## MgO(111) hydroxylated to 13.1 bridging OH per nm², reaction O-H* + HfCl4 → O-HfCl3* + HCl (first ligand exchange), 0.91 nm² supercell
r2SCAN+rVV10 results
change in activation energy on including ZPE, with the adsorbed state as the initial state: -0.15 eV
ZPE(TS) − ZPE(separated reactants): -0.09 eV
ΔZPE_ads before reaction: 0.05 eV
ZPE correction to the reaction energy, separated reactants → separated products: -0.10 eV

## aqueous reaction of water with the SiCN model cluster Si(NH₂)₃-N(CH₃)₂ that breaks the Si–N bond, +3 explicit H2O, pure H2O, associative
LC-ωPBE-D3(BJ)/SMD//B3LYP-D4 results
remark: this method missed its lab check; ωB97M-V's Si-N barriers are far below those from measured etch rates
ΔG‡(25 °C, largest rise from reactants or any earlier minimum): 50.9 kJ mol⁻¹
log10 of the per-bond transition state theory rate in s⁻¹ at 25 °C in pure H2O: 3.9

## HCOOH* dissociation to COOH* + H* on Cl/Mo(110) with 8.9 Cl atoms/nm², supercell area of 1.12 nm²
harmonic transition-state theory on optB88-vdW//rev-vdW-DF2 results
remark: the same calculation in rev-vdW-DF2 missed its lab check on clean surfaces' barriers; the layer rearranges into a higher form than its reference, and a lower one may exist
decadic logarithm of the forward rate coefficient in s⁻¹ at 200 °C: -2.9
decadic logarithm of the forward rate coefficient in s⁻¹ at 300 °C: -0.7
decadic logarithm of the forward rate coefficient in s⁻¹ at 400 °C: 0.9
log10 of the reverse rate constant in s⁻¹ at 300 °C, per site at unit coverages: 4.4
log10(reaction probability per collision from the gas) at 300 °C, site blocking by the layer ignored: -13.3

## reaction (Cp)* → CHCHCHCHCH* on Ni/Si-terminated NiSi(111)
harmonic transition-state theory on RPBE//rev-vdW-DF2 results
decadic logarithm of the forward rate coefficient in s⁻¹ at 200 °C: -4.0
decadic logarithm of the forward rate coefficient in s⁻¹ at 300 °C: -1.0
decadic logarithm of the forward rate coefficient in s⁻¹ at 400 °C: 1.1
lg(k_rev/s⁻¹) at 300 °C: 2.7

## pair of Mo(110) electrodes separated by amorphous Al₂O₃, O atom (bonded to 4 Al at 1.90 to 2.06 Å; 3.7 Å into the amorphous Al2O3 from the electrode's outer plane) in a stack
r2SCAN ΔSCF results
remark: atoms' shifts narrowly missed their lab check; one small model of the interface; the stack has a lower, rebuilt form; the shift's zero is unsure by a few tenths of an eV
O 1s XPS chemical shift referenced to the average binding energy of amorphous Al₂O₃ sites 3 to 5.5 Å from the metal: 0.26 eV

## Li3Zn2Sn4 [P63/mmc], r2SCAN structure
PBEsol results
a-axis ρ₀λ figure of merit in the constant-mean-free-path approximation: 27.1 ×10⁻¹⁶ Ω m²
ρλ along the c axis at constant λ: 48.1 ×10⁻¹⁶ Ω m²
ρλ (constant λ, from direction-averaged σ): 31.7 ×10⁻¹⁶ Ω m²

## the gas-phase dissociation NiO(OH)⁻ → NiO⁻ + OH
ωB97M-V//ωB97X-D3(BJ) results
remark: not checked against measurements; a ground state's spin is unsure
dissociation energy D_0: 4.90 eV

## TiN [Fm-3m], free-standing 1.19 nm diameter [100] nanowire, 50 atoms per repeat, as Ti25N25
r2SCAN results
mean change in bond length after relaxation, relative to the as-cut structure: -0.8 %
maximum internuclear distance across the wire: 11.8 Å

## the gas-phase dissociative electron attachment e⁻ + ZrF3(NH2) → ZrF2(NH2)⁻ + F
r2SCAN-D4//ωB97X-D3(BJ) results
remark: not checked against measurements
thermodynamic threshold (T = 0 K): 6.19 eV

## RhAl [Pm-3m], Rh vacancy
PBEsol + defect scattering theory results
remark: not checked against measurements; may not be converged with the cell's size
dilute-limit defect resistivity per at.%: 5.11 μΩ cm per at.%

## conversion of aqueous [Sn(H₂O)₅]²⁺ to [Sn(C₆H₅N₃)(OH)(H₂O)₂]⁺ with uptake of one C₆H₄N₃⁻ and loss of 2 H₂O, ligand, in any protonation state: benzotriazole
ωB97M-V/C-PCM//B3LYP-D4 with no outer waters results
remark: the same calculation in ωB97M-V/SMD missed its lab check
base-10 logarithm of the binding constant K at 25 °C: 14.7

## gaseous SiPh(OMe)⁺, doublet, cation of: methoxo(phenyl)silicon
ωB97X-D3(BJ) results
Si Hirshfeld charge: 0.66 e
Hirshfeld charge on the phenyl ligand: 0.26 e
net Hirshfeld charge on the methoxide ligand: 0.07 e
spin population (Hirshfeld) of the silicon atom: 0.71
Hirshfeld spin population on the phenyl ligand: 0.18
Hirshfeld α − β electron population of the CH3O fragment: 0.11

## cluster of 4 Ni atoms on the clean W termination of WC(0001), unreacted adsorbed state
r2SCAN+rVV10 results
remark: this method missed its lab check
energy of the heaped or upright form less the flat-lying form: 1.59 eV

## 4H-silicon carbide [P6₃mc], Wᵢ migration, path: the lowest for long-range travel within one plane, charge 0
HSE06 results
remark: not checked against measurements
diffusion energy barrier: 3.22 eV

## interstitial C near the interface of SiO2 on the polar faces of 4H-SiC, 0.9 Å into the amorphous SiO2 from interface 2, the C face, (000-1), of 4H-SiC against SiO2, bonded to 2 O + 1 Si at charge +1, bonded to 2 O + 2 Si at charge -2
HSE06 results
remark: one site in one model; the defect moves or rebonds away from this site
total spin magnetisation in charge state -2: 0.00 μB
d_min of the C atom (bond to O, q = -2): 1.418 Å
atomic charge of C in the intrinsic atomic orbital basis, charge state -2: -0.16 e

## the reaction Mo((CH3)3CN)(NH3)* → Mo(NH3)* + (CH3)3CN* on Mo/N-terminated β-Mo2N(001)
r2SCAN+rVV10//rev-vdW-DF2 results
remark: the same calculation in rev-vdW-DF2 missed its lab check; the program warned about an electronic state; the barrier may be too low, as DFT didn't follow the whole path
Ea from the adsorbed reactant: 1.04 eV

## freestanding Hf₀.₅Zr₀.₅O₂ membrane with (101) faces and 8 cation layers, derived from the tetragonal P42/nmc polymorph, Miller indices referred to a 3.6 × 3.6 × 5.2 Å cell, alternating Hf and Zr planes, 4 H₂O adsorbed per 45 Å² cell on each surface
r2SCAN on r2SCAN+rVV10 geometries results
remark: not checked against measurements; sensitive to the arrangement of H
vacuum-level difference ΔE_vac between the two sides (absolute value): 0.02 eV

## hydroxylated m-ZrO₂(-111) slab with 4.5 bridge-bonded OH per nm² of surface, C atom (bonded to 2 C and O) of intact adsorbed acetylacetone (enol), surface concentration Γ = 0.75 nm⁻²
PBEsol ΔSCF on r2SCAN+rVV10 geometries results
remark: not checked against measurements; at best metastable, as a reacted form is lower; a bond of the surface opens
C 1s binding energy shift vs. gas-phase acetylacetone (reference C bonded to O and 2 C, bond lengths to non-H atoms 1.31, 1.38 and 1.49 Å): -1.31 eV

## β-silicon nitride, substitutional Al impurity at the Si site adjacent to an O interstitial defect, charge 0, spin 1/2, about C1 symmetry, nucleus: Si with 4 N at 1.70 to 1.78 Å, 2.43 Å from the atom with the most spin
HSE06 results
spin density integrated over the atom's Voronoi cell: 0.001 electrons
d-projected spin magnetization within the atom's PAW sphere: 0.001 electrons

## gaseous [CuBr]2, name: copper monobromide dimer
binary-encounter-Bethe (BEB) theory on Hartree-Fock orbitals with an ωB97M-V threshold results
remark: not checked against measurements; Hartree-Fock's electronic state may differ from DFT's
maximum total electron ionization cross section σ_max: 12.8 Å²
E(σ_max) for electron-impact ionization: 86 eV

## gaseous GaH(PH3), name: hydrido(phosphine)gallium
CCSD(T)//ωB97X-D3(BJ) results
remark: not checked against measurements
vertical ionization potential: 7.83 eV
IP_ad: 7.37 eV
vertical electron affinity (VEA): 0.07 eV
adiabatic electron affinity (EA_a): 0.16 eV
vertical detachment energy of the anion: 0.27 eV

## Si(100)-(2×1), with one Cl on each dimer atom, etch step (*Si)2(*SiCl)Si• + SF4(g) → (*Si)2(*SiCl)SiF + SF3(g) (the dangling bond taking F from SF4), 1.18 nm² cell
r2SCAN+rVV10 results
remark: this method missed its lab check on barriers; semilocal DFT tends to lower or remove radicals' barriers
forward activation barrier starting from the adsorbed reactant: 0.28 eV
energy of the transition state relative to the isolated reactants: -0.15 eV
Ea,rev (from the adsorbed products): 1.73 eV
overall activation barrier including product desorption (maximum energy increase from any state to a subsequent one): 0.28 eV

## transition state of the gas-phase reaction HfCp2Cl2 + Si(OH)3(Si(OH)3) → Hf(Si(OH)3)Cp2Cl + SiCl(OH)3, singlet path; second reactant: a molecular model of an oxygen vacancy, which is an Si-Si bond; surface modeled: silica
ωB97X-D3(BJ) results
remark: another of the model's groups binds in the highest saddle, which may lie too low
bond-breaking Hf···Cl distance: 4.57 Å
Mayer bond order of the scissile hafnium–chlorine bond: 0.00
length of the Si-Si bond being cleaved: 2.87 Å
Mayer bond index of the cleaving Si–Si bond: 0.41
Hf-Si distance (forming bond): 3.28 Å
Mayer bond order between the bond-forming Hf and Si atoms: 0.19

## ordered Ge₀.₂₅Si₀.₇₅ [P-4m2], substitutional Ir impurity at the Ge site, atomically ordered alloy
r2SCAN with HSE06 band edges results
remark: this method missed its lab check on levels
zero-phonon line (ZPL) for hole capture at q = 0: 0.50 eV
relaxation energy for hole capture in charge state 0: 0.14 eV
mean phonon energy Eph for capture of a hole by the 0 charge state: 32 meV
Huang–Rhys factor S (lower bound, hole capture, q = 0): 4.5
crossing-point barrier for nonradiative multiphonon hole capture by the center in charge state 0: 0.22 eV
emission bandwidth at 300 K for hole capture by a center of charge 0: 0.22 eV